{"compound": "Hf₃NiO", "space_group": "Cmcm, no. 63", "system": "using the Hf₃NiN cell parameters", "method": "PET-OMAD-S (machine-learned potential)", "shear modulus (VRH average) [GPa]": 69.76, "Young's modulus (Voigt–Reuss–Hill average) [GPa]": 182.1, "ν_VRH": 0.305, "longitudinal acoustic velocity (polycrystalline average) [km/s]": 4.324, "isotropic aggregate VS [km/s]": 2.290, "elastic Debye temperature θD [K]": 307.4}
{"compound": "Co₅Pd₄", "space_group": "I4/mmm, no. 139", "method": "PET-OMat-S (machine-learned potential)", "V/N [Å³ per atom]": 13.0}
{"compound": "C₆H₉N₃S₂", "space_group": "P2₁, no. 4", "system": "at 0.5 gigapascals", "method": "HSE06+D3(BJ)", "calculated lowest direct bandgap [eV]": 2.647}
{"compound": "S₆SeTeZr₄", "space_group": "P3m1, no. 156", "method": "MS-B86bl", "DOS within ~0.4 eV of EF [states/eV per atom]": 0.235}
{"compound": "Zr3S4Te2", "space_group": "P-3m1", "method": "DFT (LDA)", "remark": "doubtful: it includes the strain energy of another functional's geometry", "enthalpy of formation [eV per atom]": -1.41}
{"compound": "Al₂Ga₃N₄Sb", "space_group": "Cm, no. 8", "system": "(001) biaxial strain, ε = +1%", "method": "DFT (r2SCAN)", "calculated band gap Eg [eV]": 0.00}
{"compound": "BiCu₂F₄S₂Sb", "space_group": "Amm2, no. 38", "method": "DFT (PBEsol)", "V/N [Å³ per atom]": 17.1}
{"compound": "Ga₂InN₅Y₂", "space_group": "I4mm, no. 107", "method": "hybrid DFT (HSE06)", "calculated band gap Eg [eV]": 1.38}